{"formula": "elementary step RhCl(CO)2* + B* → Rh(CO)2* + BCl* on Rh(111)", "xc": "harmonic transition-state theory on r2SCAN+rVV10//rev-vdW-DF2", "remark": "the same calculation in rev-vdW-DF2 missed its lab check on barriers; a ligand is bound by another atom than usual; the slab's lower magnetic state isn't used", "log10 of the reverse reaction rate per site in s⁻¹ at unit coverages and 300 °C": 4.8}
{"formula": "interstitial Pd in amorphous Ta75Si25", "case": "atom relaxed after insertion at the largest voids, unweighted mean over sites", "xc": "PBEsol on r2SCAN geometries", "remark": "the same calculation in r2SCAN missed its lab check; a learned potential made the glass; single hops understate the barrier to diffusion", "lowest barrier for a single hop [eV]": 0.81, "E_sol(TS) of the lowest-barrier hop, ref. bulk Pd [eV]": 1.26}